GaO (gallium oxide) (space group Pnnm) by r2SCAN meta-GGA => D_calc 4.61 g/cm3, energy relative to competing phases 37 meV atom⁻¹, cohesive energy of the solid 4.57 eV/atom
LiHf2Ge2 (lithium hafnium germanide) (space group P4/mbm) by DFT (PBEsol) => D_calc 9.80 g/cm3, energy relative to competing phases 104 meV atom⁻¹, DOS at EF 0.28 per eV per atom
ZrMoC2 (zirconium molybdenum carbide) (space group R-3m) by r2SCAN meta-GGA => D_calc 7.62 g/cm3, energy relative to competing phases 103 meV atom⁻¹, cohesive energy of the solid 7.12 eV/atom, DOS at EF 0.31 per eV per atom
RuP4 (ruthenium phosphide) (space group P21/c) by r2SCAN meta-GGA => D_calc 4.75 g/cm3, energy relative to competing phases 7 meV atom⁻¹, cohesive energy of the solid 4.49 eV/atom; vs measured: RuP4 (r (CdP4 type), P21/c): density 4.86 g/cm³ (298 K, X-ray density)
TbB2C (space group Pbam) by r2SCAN meta-GGA => D_calc 7.37 g/cm3, energy relative to competing phases -2 meV atom⁻¹, DOS at EF 0.20 per eV per atom
WS2 (tungsten sulfide) (space group P-62c) by r2SCAN+rVV10 => D_calc 7.27 g/cm3, energy relative to competing phases 13 meV atom⁻¹, cohesive energy of the solid 5.75 eV/atom; vs measured: WS2 (C7, P63/mmc): density 7.5 g/cm³; WS2 (P63/mmc): cohesive energy 5.71 eV per atom (heats of formation)
Ca6Pd3PtO12 (calcium palladium platinum oxide) (space group P-1) by r2SCAN meta-GGA => D_calc 5.63 g/cm3, energy relative to competing phases 47 meV atom⁻¹, cohesive energy of the solid 4.99 eV/atom
AcB4 (actinium boride) (space group P4/mbm) by r2SCAN meta-GGA => D_calc 7.46 g/cm3, energy relative to competing phases 88 meV atom⁻¹, cohesive energy of the solid 6.14 eV/atom, DOS at EF 0.11 per eV per atom
Li13I17 (lithium iodide) (space group C2) by r2SCAN+D4 => D_calc 4.29 g/cm3, energy relative to competing phases 19 meV atom⁻¹
Sb6Te2Se (space group R-3m) by r2SCAN+rVV10 => D_calc 6.10 g/cm3, energy relative to competing phases 18 meV atom⁻¹, cohesive energy of the solid 2.79 eV/atom, DOS at EF 0.07 per eV per atom
V9CON7 (space group P-6m2) by r2SCAN meta-GGA => D_calc 6.29 g/cm3, energy relative to competing phases 53 meV atom⁻¹, cohesive energy of the solid 6.11 eV/atom, DOS at EF 0.10 per eV per atom
CmVO4 (space group P21/c) by r2SCAN meta-GGA => D_calc 7.60 g/cm3, energy relative to competing phases 43 meV atom⁻¹, cohesive energy of the solid 6.43 eV/atom